DFT results

formula, space group, case, method, remark, ρ × λ parallel to the c axis [10⁻¹⁶ Ω m²]
BaPdP, No. 194, in the BaCuP lattice, DFT (PBEsol), doubtful, 60.49
MoB2, No. 141, -, r2SCAN meta-GGA, -, 10.23
Pt3Ag2Cu, P-3m1, -, r2SCAN meta-GGA, -, 15.57
Sc3NiAu2, No. 123, -, r2SCAN meta-GGA, -, 12.36
LaGe2, No. 141, in the LaSi2 lattice, r2SCAN meta-GGA, -, 16.62
Lu3Ag2Al, P-3m1, -, r2SCAN meta-GGA, -, 17.37
Mg2Zr3Cu, No. 123, -, r2SCAN meta-GGA, -, 47.66
HfRu2Ti, No. 123, -, r2SCAN meta-GGA, -, 18.44
IrB, No. 109, -, r2SCAN meta-GGA, -, 11.66
LaNiGe, No. 109, in the LaIrGe lattice, DFT (PBEsol), -, 36.74
Mg2PtZn, P4/mmm, -, r2SCAN meta-GGA, -, 9.775
YPtGe3, No. 107, -, DFT (PBEsol), -, 40.80